HfTi3C2N2 (P4/mmm) by DFT (r2SCAN) -> formation energy -1.49 eV per atom
YScIn2N4 (R-3m) by DFT (r2SCAN) -> formation energy -1.01 eV per atom
Pb5CdSe6 (C2/m) by DFT (PBEsol) -> formation energy -0.52 eV per atom
BaPdInSn (R3m) by hybrid DFT (HSE06) (remark: doubtful: it includes the strain energy of another functional's geometry) -> formation energy -0.70 eV per atom
Sn4Se7S (Cm) by r2SCAN+rVV10 -> formation energy -0.46 eV per atom
Fr2AgBiBr3Cl3 (Fmm2) by r2SCAN+D3(BJ)-ATM -> formation energy -1.53 eV per atom
Cs2AuCl (Fm-3m) by hybrid DFT (HSE06) -> formation energy -1.12 eV per atom
Sn3Ge4S3Se4 (R3m) by DFT (r2SCAN) (remark: doubtful: it relaxed to a cell whose proportions differ from the given one's by over 8%) -> formation energy -0.26 eV per atom
Ga2AlP2As (Cm) by DFT (LDA) -> formation energy -0.45 eV per atom
ScKSe2 (R3m) by DFT (r2SCAN) -> formation energy -1.75 eV per atom
VMo (Imma) by DFT (r2SCAN) -> formation energy -0.13 eV per atom
Sn3ZrSe8 (P-3m1) by hybrid DFT (HSE06) (remark: doubtful: it includes the strain energy of another functional's geometry) -> formation energy -0.67 eV per atom
Au2InPdSb2 (R3m) by DFT (r2SCAN) -> formation energy -0.08 eV per atom
Cs2ZnO2 (I4/mmm) by DFT (LDA) -> formation energy -1.50 eV per atom
CaPt2B2C (I4/mmm) by PET-OMat-S (machine-learned potential) -> formation energy -0.55 eV per atom
MgScCuZn (F-43m) by optPBE-vdW -> formation energy -0.29 eV per atom
LaYCuGe (Amm2) by DFT (r2SCAN) -> formation energy -0.60 eV per atom
TiVCu2Ge4 (P4mm) by DFT (PBEsol) -> formation energy -0.30 eV per atom
CaFe2S4 (I4/m) by DFT (PBEsol) -> formation energy -0.83 eV per atom
ZrV2CuN (P4/mmm) by hybrid DFT (HSE06) -> formation energy -0.59 eV per atom
Ga6AsP2Sb3 (C2/m) by r2SCAN+SOC -> formation energy 0.01 eV per atom
Ag2CdVTe4 (I-42m) by DFT (PBEsol) -> formation energy -0.08 eV per atom
Ba3La (Fm-3m) by MS2 -> formation energy 0.18 eV per atom
ordered In0.5Al0.5As0.75P0.25 (Amm2) by hybrid DFT (HSE06) (remark: doubtful: it includes the strain energy of another functional's geometry) -> formation energy -0.49 eV per atom
OsSi2 (Fm-3m) by OFR2 -> formation energy -0.10 eV per atom; vs experiment: OsSi2 (Cmce): formation enthalpy -24.6 kcal/mol, or -0.356 eV/atom (298 K)
MgS (F-43m) by DFT (r2SCAN) -> formation energy -1.66 eV per atom; vs experiment: MgS (Fm-3m): formation enthalpy -346 kJ/mol, or -1.793 eV/atom (298.15 K)
Mg2BeHgZn2TeS5 (P1) by DFT (LDA) (remark: doubtful: it includes the strain energy of another functional's geometry) -> formation energy -0.92 eV per atom
copper tantalum sulfide (Cu3TaS4) (P-43m) by hybrid DFT (HSE06) -> formation energy -0.64 eV per atom
Ti2Bi5S12 (C2/m) by DFT (PBEsol) -> formation energy -0.62 eV per atom
Bi2Se3 (P-3m1) by optB88-vdW -> formation energy -0.43 eV per atom; vs experiment: Bi2Se3 (R-3m): formation enthalpy -140.2 kJ/mol (298 K)
Pt2SO (Fmmm) by rSCAN (remark: doubtful: it includes the strain energy of another functional's geometry) -> formation energy -0.43 eV per atom
Sr2ZnGa3 (Pmm2) by hybrid DFT (HSE06) (remark: doubtful: it includes the strain energy of another functional's geometry) -> formation energy -0.43 eV per atom